DFT results

compound	space group	case	functional	remark	result
HfS2:N (space group P-3m1) with N substituting 1.04% of S, [N_S] = 3.1×10²⁰ cm⁻³	-	layered crystal in bulk form, neutral dopant superlattice, r2SCAN+rVV10 cell parameters of the undoped host, SOC excluded	r²SCAN on r²SCAN+rVV10 geometries	not checked against measurements	shift on doping of the lowest level into which the conduction band edge splits -0.035 eV; spectral weight of the lowest level into which the conduction band edge splits 78 %; shift on doping of the second-lowest level into which the conduction band edge splits 0.324 eV; spectral weight of the second-lowest level into which the conduction band edge splits 12 %
N adsorbed on clean Ru(10-10), coverage 13.1 nm⁻²	-	reaction 1/2 N2(g) → N(surface), simulation cell with a 0.92 nm² cross-section parallel to the surface	rev-vdW-DF2//r²SCAN+rVV10	r2SCAN+rVV10 missed its lab check; a rebuilt layer, which a real surface needn't reach; r2SCAN+rVV10's magnetism here may be an artefact	mean reaction energy (from zero up to this coverage) -0.32 eV; mean reaction energy (from 8.7 per nm² up to this coverage) 0.28 eV
H-covered AlN(0001)	-	reaction H2O(g) + H* → OH* + H2(g) (exchange with a surface group; the molecule's H atom bonds to the surface group's H atom, and the rest of the molecule stays on the surface) at a surface Al atom, H on three top atoms in four, 1.00 nm² cell	HSE06-D3(BJ)//r²SCAN+rVV10	not checked against measurements	adsorption energy before reaction (negative if bound) -2.13 eV; reaction energy (from the separated reactants to the separated products) -1.60 eV; reaction energy (from the separated reactants to the adsorbed products, before desorption) -1.68 eV; desorption energy of the gaseous product 0.09 eV
non-crystalline Ga-Zn oxide of metal composition Ga:Zn = 1:1	-	O atom (neighbours Ga at 1.85 Å (which has 4 O), Ga at 1.85 Å (4 O), Zn at 2.21 Å (4 O), Zn at 2.36 Å (5 O)), quenched structure 4, no defects, broadening of 1 eV, energy axis shifted so the ZnO peak matches experiment	LAK with a full core hole on r²SCAN geometries	not checked against measurements; a learned potential made the glass	peak cross-section of the O K-edge absorption (1st of 6 peaks) 0.90 Mb; peak cross-section of the O K-edge absorption (2nd of 6 peaks) 0.91 Mb; peak cross-section of the O K-edge absorption (3rd of 6 peaks) 0.88 Mb; peak cross-section of the O K-edge absorption (4th of 6 peaks) 0.87 Mb; peak cross-section of the O K-edge absorption (5th of 6 peaks) 0.61 Mb; peak cross-section of the O K-edge absorption (6th of 6 peaks) 0.40 Mb
cubic cadmium sulfide	F-43m	Pt at an interstitial site (Pt_i), under the most favourable growth conditions for the dopant, Δμ_Pt = -0.14 eV relative to the elemental phase	r²SCAN with HSE06 band edges	a lower state may be missing; the defect may not keep this charge in a larger cell; an unsure finite-size correction; not checked against measurements	formation energy with Fermi level at valence band top (charge +3) 1.11 eV
non-crystalline In-Ga oxide of metal composition In:Ga = 1:1	-	In atom (bonded to 5 O; 3.23 Å from the defect) at an O vacancy (charge 0; the missing O was bonded to 3 In and 1 Ga; nearest metals Ga at 1.6 Å, In at 2.1 Å, In at 2.3 Å, In at 2.6 Å and In at 3.2 Å)	r²SCAN	not checked against measurements; a learned potential made the glass; with the core hole its sign may differ	initial-state In 1s binding-energy shift (relative to its element's mean in the defect-free film) 0.40 eV; initial-state In 1s binding-energy shift (relative to the same atom without the defect) 0.04 eV
polar o-ZrO2 with 6.25% of the cations replaced by Lu and 1.56% of the O sites left vacant as compensation	-	biaxially strained (0%) (001) film, single Zr30Lu2O63 SQS, coherent polarization reversal by exchange of the polar and nonpolar spacer layers	r²SCAN+rVV10	-	volume per cation site (at the transition state) 34.16 Å³; calculated band gap (at the transition state) 4.1 eV
TaN (WC prototype), (11-21) twin boundary, O interstitial	-	one segregated atom for every 0.66 nm² of boundary	PBEsol	not checked against measurements	Rice-Wang change in the work of separation per solute atom (negative if embrittling) (solute left where the cleavage finds it) -3.12 eV
molybdenum	Im-3m	Mo-site Ga at an edge dislocation with b ∥ ⟨100⟩, b = ⟨100⟩, line direction ⟨011⟩, slip plane (011), defect spacing of 8.9 Å along the line	r²SCAN on PBEsol geometries	this method missed its lab check in other metals	binding energy to the dislocation (positive if they attract) 1.28 eV
CdI2-type ZnBr2 layer stacked antiparallel on PtSe2 in the AbC BaC configuration	-	bottom-up stacking notation, uppercase anions, strained into a commensurate 1×1 cell	r²SCAN+rVV10	not checked against measurements	energy relative to AbC AcB stacking -4.21 meV per unit cell; interlayer spacing between the facing atomic planes 3.245 Å; electrostatic potential step (vacuum above minus below) 141.2 mV; interlayer shear mode of rigid layers 13.4 cm-1; interlayer breathing mode of rigid layers 26.5 cm-1; electron transfer from the lower layer to the upper -3.63 ×10¹² cm⁻²
N(CH3)2* dissociation into CH3NCH2* and H* on Al-terminated Al3Ti(110) with 11.4 preadsorbed C atoms per nm²	-	1.4 nm² of surface per periodic cell	RPBE//rev-vdW-DF2	the surface itself rearranges; an adsorbed state may be short-lived; the barrier may be too high, as the path starts above the reactants' lowest state; may include a further rebuilding of the surface	activation barrier from the adsorbed reactant 1.17 eV
clean Si(001)-2×1, strained by +3.0% in its plane	-	neutral Te atom on Si's site, 2.51 nm² cell	r²SCAN+rVV10	its electronic state is in doubt	mean length of the Te atom's bonds to the host (in the third atomic layer (between the dimer rows)) 2.71 Å; mean length of the Te atom's bonds to the host (in the fourth atomic layer (between the dimer rows)) 2.70 Å; mean length of the Te atom's bonds to the host (in the sixth atomic layer) 2.66 Å
decomposition of CoCl2* to CoCl* + Cl* on the Al/Co termination of CoAl(110) in the presence of preadsorbed aluminum (14.3 atoms/nm²)	-	0.91 nm² of surface per periodic cell	rev-vdW-DF2	this method missed its lab check on clean surfaces' barriers	energy of the transition state relative to the gas-phase reactant -4.32 eV
4H-silicon carbide	P63mc	Rh dopant on a Si site (Rh_Si), 4H polytype, charge -1, spin 1, on the hexagonal site of Si, about Cs symmetry, nucleus: C with 3 Si at 1.83 to 1.84 Å and 1 Rh at 2.06 Å, 2.06 Å from the atom with the most spin	r²SCAN on HSE06 geometries	the ground state is unsure; in a test radical the isotropic part was over 25% off the all-electron value	isotropic ¹³C hyperfine coupling a 15.8 MHz; axial ¹³C hyperfine coupling b (A∥ = a + 2b) 7.91 MHz
monoclinic zirconia	P21/c	H-Al pair (H_i–Al_Zr), q = +1, S = 1/2, approximately C1 symmetry	PBEsol on HSE06 geometries	a lower, rearranged state exists	net spin on all the Al atoms 0.00 electrons; net spin on all the H atoms 0.00 electrons; net spin on all the O atoms 1.02 electrons; net spin on all the Zr atoms -0.02 electrons
normal spinel magnesium aluminate	-	Pd at an interstitial site (Pd_i), using elemental reference phases for the atomic chemical potentials	HSE06	a lower state may be missing; a hybrid suits this metal reservoir poorly; not checked against measurements	formation energy with Fermi level at valence band top (charge -2) 20.04 eV